Task: estimate the r2SCAN result for NaCuCdF6 in P-31c, #163.
Answer: energy above hull 16 meV/atom, cohesive energy 3.51 eV/atom and density 4.35 g/cm³

Task: estimate the r2SCAN result for Cs3SrMg2H9 in P-3m1, #164.
Answer: formation energy -0.36 eV/atom

Task: estimate the r2SCAN+rVV10 result for Ba4In2Te2Se5 in P4/mbm.
Answer: bulk over shear modulus 1.88, longitudinal sound speed 3.20 km/s, transverse sound speed 1.78 km/s, mean sound speed 1.99 km/s, Debye temperature 186 K and minimum lattice thermal conductivity 0.37 W/(m K)

Q: What does HSE06 give for BaSnF6 in R-3m?
A: The computed band gap is 7.57 eV.

Task: estimate the r2SCAN+rVV10 result for GaSbTe3 in P21/m.
Answer: field gradient Vzz (Ga) -5.41 ×10²¹ V/m², field gradient's asymmetry (Ga) 0.02, quadrupole coupling size (Ga) 22.4 MHz, highest NQR line (Ga) 11.2 MHz, field gradient Vzz (Sb) 2.30 ×10²¹ V/m² and field gradient's asymmetry (Sb) 1

Task: estimate the r2SCAN result for Y8P3NTe4 in R-3m, #166.
Answer: resistivity times mean free path along worst axis 75.5 ×10⁻¹⁶ Ω m²

Task: estimate the r2SCAN result for Sc3CuIn3Si2 in P-62m.
Answer: nearest neighbours (Cu–In) 2.67 Å, nearest neighbours (In–Si) 2.69 Å and nearest neighbours (Sc–Cu) 2.86 Å

Task: estimate the r2SCAN result for Hf2GaSi in P21/m, #11.
Answer: plasma frequency 3.94 eV, rms Fermi velocity 5.33 ×10⁵ m/s, resistivity times mean free path 17.4 ×10⁻¹⁶ Ω m², lowest plasma frequency 2.93 eV, highest plasma frequency 5.16 eV and resistivity times mean free path along best axis 10.1 ×10⁻¹⁶ Ω m²

Q: What does HSE06 give for C10H15ClN4O2S in P-1?
A: The computed least direct gap is 2.78 eV and the computed band gap with spin-orbit coupling is 2.72 eV.

Q: What does r2SCAN give for V2SnC in R-3m, #166?
A: The states at Fermi level with spin-orbit coupling is 0.61 per eV per atom.

Task: estimate the r2SCAN result for KGaOS in Pmc21, #26.
Answer: quadrupole coupling size (Ga) 21.7 MHz, highest NQR line (Ga) 10.9 MHz, field gradient Vzz (O) 10.5 ×10²¹ V/m², field gradient's asymmetry (O) 0.42, quadrupole coupling size (O) 6.52 MHz and highest NQR line (O) 1.89 MHz

Task: estimate the r2SCAN+rVV10 result for Na3Sr2YbBiAs2 in Amm2, #38.
Answer: plasma frequency 0.43 eV, rms Fermi velocity 1.87 ×10⁵ m/s, resistivity times mean free path 930 ×10⁻¹⁶ Ω m², lowest plasma frequency 0.31 eV, highest plasma frequency 0.60 eV and resistivity times mean free path along best axis 522 ×10⁻¹⁶ Ω m²

Q: What does r2SCAN give for Rh5SnP in P4/mmm, #123?
A: The electrons per atom (filled shells, P 3p) is 3.4 and the band centre from the Fermi level (filled shells, P 3p) is -5.48 eV.

Q: What does r2SCAN give for VCoNiIr in Pmmm, #47?
A: The unscreened plasma energy of free electrons is 4.32 eV, the least unscreened plasma energy over polarisations is 4.22 eV, the lowest plasmon is 23.95 eV, the plasmonic quality −ε1/ε2 at 633 nm is 0.03, the sunlight absorbed by an opaque piece is 33 % and the daylight through a 10 nm film is 8 %.

Q: What does r2SCAN give for Ba2Cu(PO4)2 in C2/m, #12?
A: The electrons per atom (filled shells, O 2p) is 5.1 and the band centre from the valence band top (filled shells, O 2p) is -2.95 eV.

Q: What does r2SCAN+rVV10 shifted to the HSE06 gap give for C9H13ClCuN2O3 in P21, #4?
A: The onset of direct absorption at 1 per μm is 4.56 eV, the computed onset above band gap is 0.70 eV, the onset of direct absorption at 10 per μm is 5.04 eV, the direct absorption at 589 nm is 0.00 per μm and the efficiency of an ideal solar cell 0.5 μm thick by direct absorption is 0.0 %.

Task: estimate the r2SCAN result for inverse Heusler Fe2RhGe.
Answer: states at the Fermi level 0.56 per eV per atom

Task: estimate the r2SCAN result for NaCrHfS4 in P2/m, #10.
Answer: hole mass (along a) 0.39 m_e and hole mass (along b) 1.1 m_e

Task: estimate the r2SCAN result for YRh2Si4 in Pnma, #62.
Answer: reflectance (450 nm) 47 %, reflectance (550 nm) 47 %, reflectance (633 nm) 46 % and reflectance (650 nm) 45 %

Q: What does HSE06 give for Sr2GeS4 in Ama2, #40?
A: The computed least direct gap is 3.75 eV and the computed band gap with spin-orbit coupling is 3.75 eV.

Task: estimate the r2SCAN+rVV10 result for AgSe6Br2 in P-1, #2.
Answer: mean Bader charge (Ag) 0.55 e, mean Bader charge (Se) 0.07 e and mean Bader charge (Br) -0.49 e

Task: estimate the r2SCAN+rVV10 result for Cs3PuSb2Te6 in C2/m.
Answer: volume 39.7 Å³/atom

Q: What does r2SCAN give for YCu8Al4 in I4/mmm, #139?
A: The formation energy is -0.26 eV/atom.

Q: What does r2SCAN give for Zn2InTaN4 in Pmn21?
A: The quadrupole coupling size (In) is 90.8 MHz, the highest NQR line (In) is 14.9 MHz, the field gradient Vzz (Ta) is -2.68 ×10²¹ V/m², the field gradient's asymmetry (Ta) is 0.89, the quadrupole coupling size (Ta) is 205 MHz and the highest NQR line (Ta) is 40.3 MHz.

Q: What does GW (G0W0 from r2SCAN) give for SrAg2Se2 in P-3m1, #164?
A: The quasiparticle weight at valence top is 0.77 and the quasiparticle weight at conduction bottom is 0.80.

Q: What does r2SCAN give for Sr2Cu2In3 in C2/m, #12?
A: The states at the Fermi level per eV per atom of its element (Sr 4d) is 0.49, the states at the Fermi level per eV per atom of its element (Cu 3d) is 0.097, the states at the Fermi level per eV per atom of its element (In 5s) is 0.061 and the states at the Fermi level per eV per atom of its element (In 5p) is 0.45.

Q: What does r2SCAN give for Sc3Fe2Sn4 in C2/m, #12?
A: The formation energy is -0.36 eV/atom.

Task: estimate the r2SCAN result for BaIrIn2 in Cmcm, #63.
Answer: interband ε2 (3 eV) 11 and interband ε2 (5 eV) 5.5

Q: What does r2SCAN give for SrTaTeO6 in P-31c, #163?
A: The electrons per atom (filled shells, Ta 5d) is 2.3, the band centre from the Fermi level (filled shells, Ta 5d) is -5.95 eV, the electrons per atom (filled shells, Te 5s) is 1.2, the band centre from the Fermi level (filled shells, Te 5s) is -9.64 eV, the electrons per atom (filled shells, Te 5p) is 1.4 and the band centre from the Fermi level (filled shells, Te 5p) is -7.66 eV.

Q: What does r2SCAN give for CaAu6Sn in P-1, #2?
A: The colour CIELAB (L*) is 87, the colour CIELAB (a*) is 0.00, the colour CIELAB (b*) is 8 and the colour CIELAB (C*) is 8.

Q: What does r2SCAN give for Sr4CaTa3O12 in Im-3m, #229?
A: The bulk modulus is 162 GPa.

Q: What does r2SCAN+U give for Cs2InCrF6 in Fm-3m, #225?
A: The formation energy is -2.86 eV/atom.